the 180° domain wall on (100) in polar orthorhombic (Pca21) ZrO2, with the tetragonal pattern reversed and the polar layers in register by LDA on r2SCAN+rVV10 geometries (remark: not checked against measurements) → wall energy 228.6 mJ/m², barrier for the whole wall to move one step (with oxygen crossing the cation plane) 31.7 mJ/m²
180° polarization domain wall on the (100) plane of orthorhombic Hf0.5Zr0.5O2 (space group No. 29, Pca2_1), with the tetragonal pattern reversed and the polar layers in register, cations ordered in planes that alternate along c, at +2% biaxial strain across the polar axis by HSE06 on r2SCAN+rVV10 geometries (remark: not checked against measurements) → wall energy 406.8 mJ/m², barrier for the whole wall to move one step (with oxygen crossing the cation plane) 25.4 mJ/m²